[PBE] Pb4SSe2Te (P3m1): elastic constant C44 = 9.12 GPa